Within r²SCAN, Mg2SrTeO6 [R-3] (under 5 GPa pressure) is found to have a low-frequency dielectric constant of 10.7. Within rVV10, SnBrI3 [P21] (under 4 GPa pressure) is found to have a V/N of 34.7 Å3/atom. Within GFN1-xTB (tight binding), PbSi3C6 [Cm] (at 10 GPa) is found to have a D(E) averaged from about 0.2 eV below to about 0.2 eV above EF of 0.217 states/eV per atom. Within HSE, W2RhAg [I4/mmm] is found to have a V/N of 15.2 Å3/atom.